formula & case & functional & remark & result \\
\hline
H$_{2}$* → 2 H* on F-precovered Mo(321) (10.8 F/nm²) & 1.11 nm² cell & harmonic transition-state theory on optB88-vdW//rev-vdW-DF2 & the same calculation in rev-vdW-DF2 missed its lab check on clean surfaces' barriers & base-10 logarithm of the forward reaction rate constant in s⁻¹ at 200 °C 5.2; base-10 logarithm of the forward reaction rate constant in s⁻¹ at 300 °C 6.0; base-10 logarithm of the forward reaction rate constant in s⁻¹ at 400 °C 6.6; log10 of the backward rate constant in site⁻¹ s⁻¹ at 300 °C and unit coverages 6.3; log10(reaction probability per collision from the gas) at 300 °C, site blocking by the layer ignored -5.6 \\
dissociation step *RuH(PF$_{2}$) → *RuH + *PF$_{2}$ on the (0001) facet of Ru & - & harmonic transition-state theory on r2SCAN+rVV10//rev-vdW-DF2 & the same calculation in rev-vdW-DF2 missed its lab check on barriers & base-10 logarithm of the forward reaction rate constant in s⁻¹ at 200 °C 10.3; base-10 logarithm of the forward reaction rate constant in s⁻¹ at 300 °C 10.7; base-10 logarithm of the forward reaction rate constant in s⁻¹ at 400 °C 11.0; log10 of the backward rate constant in site⁻¹ s⁻¹ at 300 °C and unit coverages 11.5 \\
reaction Mo(N(CH3)2)3(NH)* → Mo(HN(CH3)2)(N(CH3)2)2N* on Mo/N-terminated β-Mo2N(001) & - & harmonic transition-state theory on optB88-vdW//rev-vdW-DF2 & the same calculation in rev-vdW-DF2 missed its lab check on barriers & base-10 logarithm of the forward reaction rate constant in s⁻¹ at 200 °C -1.8; base-10 logarithm of the forward reaction rate constant in s⁻¹ at 300 °C 0.7; base-10 logarithm of the forward reaction rate constant in s⁻¹ at 400 °C 2.5; log10(k$_{rev}$/s⁻¹) at 300 °C 2.5 \\
F-transfer step from adsorbed Zn(C$_{2}$H$_{5}$)F to the Rh(111) surface, Zn(C$_{2}$H$_{5}$)F* → Zn(C$_{2}$H$_{5}$)* + F* & - & harmonic transition-state theory on optB88-vdW//rev-vdW-DF2 & the same calculation in rev-vdW-DF2 missed its lab check on barriers & base-10 logarithm of the forward reaction rate constant in s⁻¹ at 200 °C 10.3; base-10 logarithm of the forward reaction rate constant in s⁻¹ at 300 °C 10.8; base-10 logarithm of the forward reaction rate constant in s⁻¹ at 400 °C 11.1; log10 of the backward rate constant in site⁻¹ s⁻¹ at 300 °C and unit coverages 12.1; log10 of the reactive sticking coefficient at 300 °C 0.0 \\
the reaction CH3NCCH2* → CH2CNCH2* + H* on Si-terminated NiSi2(111) & - & harmonic transition-state theory on optB88-vdW//rev-vdW-DF2 & the same calculation in rev-vdW-DF2 missed its lab check on barriers & base-10 logarithm of the forward reaction rate constant in s⁻¹ at 200 °C 1.5; base-10 logarithm of the forward reaction rate constant in s⁻¹ at 300 °C 3.4; base-10 logarithm of the forward reaction rate constant in s⁻¹ at 400 °C 4.8; log10 of the backward rate constant in site⁻¹ s⁻¹ at 300 °C and unit coverages 8.9; log10 of the reactive sticking coefficient at 300 °C 0.0 \\
the reaction CH3C(CH2)NCHCNC* → CH3C(CH2)NCHC* + CN* on Ni-terminated δ-Ni2Si(100) (axes b < a < c) & - & harmonic transition-state theory on RPBE//rev-vdW-DF2 & - & base-10 logarithm of the forward reaction rate constant in s⁻¹ at 200 °C 5.9; base-10 logarithm of the forward reaction rate constant in s⁻¹ at 300 °C 7.2; base-10 logarithm of the forward reaction rate constant in s⁻¹ at 400 °C 8.1 \\
CH$_{3}$CH$_{2}$CHC* dissociation to CH$_{3}$CHCHC* + H* on the (110) face of the γ phase of TiAl, Al-terminated & - & harmonic transition-state theory on RPBE//rev-vdW-DF2 & - & base-10 logarithm of the forward reaction rate constant in s⁻¹ at 200 °C 3.0; base-10 logarithm of the forward reaction rate constant in s⁻¹ at 300 °C 4.7; base-10 logarithm of the forward reaction rate constant in s⁻¹ at 400 °C 6.0; log10 of the backward rate constant in site⁻¹ s⁻¹ at 300 °C and unit coverages 3.2 \\
reaction Ti(N(CH3)2)4* → Ti(N(CH3)2)3* + N(CH3)2* on Si-terminated C54-TiSi2(111) precovered with 8.8 Cl per nm² & 1.82 nm² cell & harmonic transition-state theory on RPBE//rev-vdW-DF2 & the surface itself rearranges; an adsorbed state may be short-lived; only a state on top of the layer, and a chemisorbed one may have been missed; the layer rearranges into a higher form than its reference, and a lower one may exist; may include a further rebuilding of the surface; only an estimate, as no saddle converged; may be too fast, as any rise to the separated fragments isn't counted; the reactant is unbound in this method, so this means little & base-10 logarithm of the forward reaction rate constant in s⁻¹ at 200 °C -15.3; base-10 logarithm of the forward reaction rate constant in s⁻¹ at 300 °C -11.1; base-10 logarithm of the forward reaction rate constant in s⁻¹ at 400 °C -8.1 \\
reaction Zn(hfac)* → Zn* + hfac* on Ir(111) & hfac: hexafluoroacetylacetonate & harmonic transition-state theory on r2SCAN+rVV10//rev-vdW-DF2 & the same calculation in rev-vdW-DF2 missed its lab check on barriers & base-10 logarithm of the forward reaction rate constant in s⁻¹ at 200 °C 6.2; base-10 logarithm of the forward reaction rate constant in s⁻¹ at 300 °C 7.2; base-10 logarithm of the forward reaction rate constant in s⁻¹ at 400 °C 8.0; log10 of the backward rate constant in site⁻¹ s⁻¹ at 300 °C and unit coverages 10.7 \\
dissociation of adsorbed MoBr into adsorbed Mo and Br on the Si-terminated (112) surface of tetragonal MoSi$_{2}$ at an initial oxygen coverage of 12.1 atoms/nm² & 1.24 nm² cell & harmonic transition-state theory on r2SCAN+rVV10//rev-vdW-DF2 & the same calculation in rev-vdW-DF2 missed its lab check on clean surfaces' barriers; the surface itself rearranges; the layer rearranges into a higher form than its reference, and a lower one may exist; the layer has a lower arrangement that the search missed; may include a further rebuilding of the surface & base-10 logarithm of the forward reaction rate constant in s⁻¹ at 200 °C 9.3; base-10 logarithm of the forward reaction rate constant in s⁻¹ at 300 °C 9.8; base-10 logarithm of the forward reaction rate constant in s⁻¹ at 400 °C 10.2 \\
reaction TaCp(CO)4* → Ta(cyclo[CCHCHCHCH])(CO)4* + H* on Si-terminated TaSi2(10-12) & - & harmonic transition-state theory on optB88-vdW//rev-vdW-DF2 & the same calculation in rev-vdW-DF2 missed its lab check on barriers; the surface itself rearranges & base-10 logarithm of the forward reaction rate constant in s⁻¹ at 200 °C 3.1; base-10 logarithm of the forward reaction rate constant in s⁻¹ at 300 °C 4.9; base-10 logarithm of the forward reaction rate constant in s⁻¹ at 400 °C 6.1; log10 of the backward rate constant in site⁻¹ s⁻¹ at 300 °C and unit coverages 1.2; log10 of the reactive sticking coefficient at 300 °C -4.6 \\
the reaction CpH* → (Cp)* + H* on Ni/Si-terminated NiSi(010) (axes b < a < c) & - & harmonic transition-state theory on rev-vdW-DF2 & this method missed its lab check on barriers & base-10 logarithm of the forward reaction rate constant in s⁻¹ at 200 °C 4.9; base-10 logarithm of the forward reaction rate constant in s⁻¹ at 300 °C 6.4; base-10 logarithm of the forward reaction rate constant in s⁻¹ at 400 °C 7.5; log10 of the backward rate constant in site⁻¹ s⁻¹ at 300 °C and unit coverages 5.9; log10 of the reactive sticking coefficient at 300 °C 0.0 \\
reaction Co(EtCp)* → Co(cyclo[C(CHCH3)CHCHCHCH])* + H* on Co(0001) & - & harmonic transition-state theory on RPBE//rev-vdW-DF2 & the barrier may be too low, as DFT didn't follow the whole path & base-10 logarithm of the forward reaction rate constant in s⁻¹ at 200 °C -2.4; base-10 logarithm of the forward reaction rate constant in s⁻¹ at 300 °C 0.2; base-10 logarithm of the forward reaction rate constant in s⁻¹ at 400 °C 2.0; log10 of the backward rate constant in site⁻¹ s⁻¹ at 300 °C and unit coverages 7.4 \\
reaction SiCH3* + H* → CH4* + Si* on Si-terminated TiSi(210) (axes b < c < a) & - & harmonic transition-state theory on RPBE//rev-vdW-DF2 & a lower path, on which other bonds change too, may exist & log10 of the site-normalized forward rate constant in s⁻¹ at unit coverages, 200 °C -4.7; log10 of the site-normalized forward rate constant in s⁻¹ at unit coverages, 300 °C -1.4; log10 of the site-normalized forward rate constant in s⁻¹ at unit coverages, 400 °C 1.0; log10 of the backward rate constant in site⁻¹ s⁻¹ at 300 °C and unit coverages -5.6 \\
Ir(CH$_{3}$)F$_{5}$(a) → IrF$_{5}$(a) + CH$_{3}$(a), IrAl(110), Al/Ir termination & - & harmonic transition-state theory on rev-vdW-DF2 & this method missed its lab check on barriers; only an estimate, as no saddle converged & base-10 logarithm of the forward reaction rate constant in s⁻¹ at 200 °C 1.7; base-10 logarithm of the forward reaction rate constant in s⁻¹ at 300 °C 3.6; base-10 logarithm of the forward reaction rate constant in s⁻¹ at 400 °C 5.0; log10 of the backward rate constant in site⁻¹ s⁻¹ at 300 °C and unit coverages -7.3 \\
conversion of adsorbed (CH$_{3}$)$_{3}$CNH$_{2}$ and adsorbed oxygen into adsorbed CH$_{3}$C(CH$_{2}$)(CH$_{3}$)NH$_{2}$ and adsorbed OH on W(110) & - & harmonic transition-state theory on rev-vdW-DF2 & this method missed its lab check on barriers & log10 of the site-normalized forward rate constant in s⁻¹ at unit coverages, 200 °C -2.0; log10 of the site-normalized forward rate constant in s⁻¹ at unit coverages, 300 °C 0.5; log10 of the site-normalized forward rate constant in s⁻¹ at unit coverages, 400 °C 2.2; log10 of the backward rate constant in site⁻¹ s⁻¹ at 300 °C and unit coverages 6.6 \\
H atom transfer from adsorbed CH$_{3}$C(CH$_{3}$)NCH to the Si-terminated CoSi$_{2}$(111) surface, leaving CH$_{3}$C(CH$_{2}$)NCH* & - & harmonic transition-state theory on rev-vdW-DF2 & this method missed its lab check on barriers & base-10 logarithm of the forward reaction rate constant in s⁻¹ at 200 °C 3.7; base-10 logarithm of the forward reaction rate constant in s⁻¹ at 300 °C 5.2; base-10 logarithm of the forward reaction rate constant in s⁻¹ at 400 °C 6.3; log10 of the backward rate constant in site⁻¹ s⁻¹ at 300 °C and unit coverages 7.7 \\
*AlH(CH$_{3}$)$_{2}$Cl + *NiCl → *AlH(CH$_{3}$)Cl + *Ni(CH$_{3}$)Cl on the mixed Al/Ni-terminated NiAl(110) surface & - & harmonic transition-state theory on optB88-vdW//rev-vdW-DF2 & the same calculation in rev-vdW-DF2 missed its lab check on barriers; the path may rise further; only an estimate, as no saddle converged & log10 of the site-normalized forward rate constant in s⁻¹ at unit coverages, 200 °C 7.7; log10 of the site-normalized forward rate constant in s⁻¹ at unit coverages, 300 °C 8.5; log10 of the site-normalized forward rate constant in s⁻¹ at unit coverages, 400 °C 9.0; log10 of the backward rate constant in site⁻¹ s⁻¹ at 300 °C and unit coverages 2.7 \\
CHNCC(a) → CCNC(a) + H(a) on CoAl(110)-Al/Co & - & harmonic transition-state theory on r2SCAN+rVV10//rev-vdW-DF2 & the same calculation in rev-vdW-DF2 missed its lab check on barriers; the energy of spin polarization is rev-vdW-DF2's; the program warned about an electronic state; the slab's lower magnetic state isn't used & base-10 logarithm of the forward reaction rate constant in s⁻¹ at 200 °C 9.1; base-10 logarithm of the forward reaction rate constant in s⁻¹ at 300 °C 10.0; base-10 logarithm of the forward reaction rate constant in s⁻¹ at 400 °C 10.6; log10 of the backward rate constant in site⁻¹ s⁻¹ at 300 °C and unit coverages 5.6 \\
AlClI(a) → AlCl(a) + I(a) on RhAl(110)-Al/Rh & - & harmonic transition-state theory on r2SCAN+rVV10//rev-vdW-DF2 & the same calculation in rev-vdW-DF2 missed its lab check on barriers; a pose with a barely broken bond is lower; DFT didn't follow the whole path & base-10 logarithm of the forward reaction rate constant in s⁻¹ at 200 °C 12.2; base-10 logarithm of the forward reaction rate constant in s⁻¹ at 300 °C 12.2; base-10 logarithm of the forward reaction rate constant in s⁻¹ at 400 °C 12.2 \\
the reaction NH3* + I* → NH2* + HI* on Al-terminated Al3Ta(110) & - & harmonic transition-state theory on optB88-vdW//rev-vdW-DF2 & the same calculation in rev-vdW-DF2 missed its lab check on barriers; a lower minimum lies just before the saddle & log10 of the site-normalized forward rate constant in s⁻¹ at unit coverages, 200 °C -1.5; log10 of the site-normalized forward rate constant in s⁻¹ at unit coverages, 300 °C 0.8; log10 of the site-normalized forward rate constant in s⁻¹ at unit coverages, 400 °C 2.5 \\
the reaction OH* → H* + O* on Ru/Si-terminated CsCl-type RuSi(110) & - & harmonic transition-state theory on RPBE//rev-vdW-DF2 & - & base-10 logarithm of the forward reaction rate constant in s⁻¹ at 200 °C -2.3; base-10 logarithm of the forward reaction rate constant in s⁻¹ at 300 °C 0.2; base-10 logarithm of the forward reaction rate constant in s⁻¹ at 400 °C 2.0; log10 of the backward rate constant in site⁻¹ s⁻¹ at 300 °C and unit coverages 2.7 \\
surface reaction Ta(NH)F$_{5}$(ads) → Ta(HF)NF$_{4}$(ads) on N-terminated ε-TaN(10$\bar{1}$1) & - & harmonic transition-state theory on rev-vdW-DF2 & this method missed its lab check on barriers; a lower path, on which other bonds change too, may exist; the barrier may be far too high, as the path may not begin at the reactant's lowest pose; only an estimate, as no saddle converged & base-10 logarithm of the forward reaction rate constant in s⁻¹ at 200 °C -7.6; base-10 logarithm of the forward reaction rate constant in s⁻¹ at 300 °C -3.8; base-10 logarithm of the forward reaction rate constant in s⁻¹ at 400 °C -1.2; log10(k$_{rev}$/s⁻¹) at 300 °C 8.8 \\
the reaction C2H4* → CH2CH* + H* on Al/Sc-terminated Al3Sc(111) precovered with 13.8 N per nm² & 1.16 nm² cell & harmonic transition-state theory on rev-vdW-DF2 & this method missed its lab check on clean surfaces' barriers; the surface itself rearranges; the layer rearranges into a lower form than its reference; the layer has a lower arrangement that the search missed; the barrier may be too high, as the path starts above the reactants' lowest state; counts from the reactant's rearranged layer; the top may be too high, as its layer is in a higher form than the reactant's; the layer is metastable & base-10 logarithm of the forward reaction rate constant in s⁻¹ at 200 °C -7.4; base-10 logarithm of the forward reaction rate constant in s⁻¹ at 300 °C -3.8; base-10 logarithm of the forward reaction rate constant in s⁻¹ at 400 °C -1.3 \\
the reaction Al(CH3)2Cl* → Al(CH3)2* + Cl* on Al-terminated θ-CuAl2(001) precovered with 10.9 N per nm² & 1.46 nm² cell & harmonic transition-state theory on RPBE//rev-vdW-DF2 & the surface itself rearranges; may include a further rebuilding of the surface & base-10 logarithm of the forward reaction rate constant in s⁻¹ at 200 °C 4.1; base-10 logarithm of the forward reaction rate constant in s⁻¹ at 300 °C 5.7; base-10 logarithm of the forward reaction rate constant in s⁻¹ at 400 °C 6.8; log10 of the backward rate constant in site⁻¹ s⁻¹ at 300 °C and unit coverages 13.1 \\
F atom transfer from adsorbed AlFI to the Al-terminated Al$_{3}$Ti(110) surface, leaving AlI* & - & harmonic transition-state theory on RPBE//rev-vdW-DF2 & - & base-10 logarithm of the forward reaction rate constant in s⁻¹ at 200 °C 7.3; base-10 logarithm of the forward reaction rate constant in s⁻¹ at 300 °C 8.3; base-10 logarithm of the forward reaction rate constant in s⁻¹ at 400 °C 9.0; log10 of the backward rate constant in site⁻¹ s⁻¹ at 300 °C and unit coverages 11.6 \\
the reaction Co(tmeda)Cl2* → Co(CH3N(CH2)CH2CH2N(CH3)CH3)Cl2* + H* on Co/Si-terminated CoSi(100) & tmeda: tetramethylethylenediamine & harmonic transition-state theory on rev-vdW-DF2 & this method missed its lab check on barriers; the barrier may be far too high, as the path may not begin at the reactant's lowest pose & base-10 logarithm of the forward reaction rate constant in s⁻¹ at 200 °C 2.5; base-10 logarithm of the forward reaction rate constant in s⁻¹ at 300 °C 4.5; base-10 logarithm of the forward reaction rate constant in s⁻¹ at 400 °C 6.0; log10 of the backward rate constant in site⁻¹ s⁻¹ at 300 °C and unit coverages 7.2; log10 of the reactive sticking coefficient at 300 °C 0.0 \\
the reaction Ir(CH2CHCH2)(CH2CCH2)* → Ir(CH2CHCH2)* + CH2CCH2* on Si-terminated IrSi(011) (axes b < a < c) & - & harmonic transition-state theory on rev-vdW-DF2 & this method missed its lab check on barriers & base-10 logarithm of the forward reaction rate constant in s⁻¹ at 200 °C 4.2; base-10 logarithm of the forward reaction rate constant in s⁻¹ at 300 °C 5.8; base-10 logarithm of the forward reaction rate constant in s⁻¹ at 400 °C 6.8; log10 of the backward rate constant in site⁻¹ s⁻¹ at 300 °C and unit coverages 7.9 \\
cyclo[CH(SiCl)CHCHCHCH](a) → cyclo[CH(Si)CHCHCHCH](a) + Cl(a) step on a NbSi$_{2}$(10$\bar{1}$2) slab with Si termination & - & harmonic transition-state theory on rev-vdW-DF2 & this method missed its lab check on barriers; the barrier may be too low, as DFT didn't follow the whole path & base-10 logarithm of the forward reaction rate constant in s⁻¹ at 200 °C 7.9; base-10 logarithm of the forward reaction rate constant in s⁻¹ at 300 °C 8.6; base-10 logarithm of the forward reaction rate constant in s⁻¹ at 400 °C 9.2; log10 of the backward rate constant in site⁻¹ s⁻¹ at 300 °C and unit coverages 3.4 \\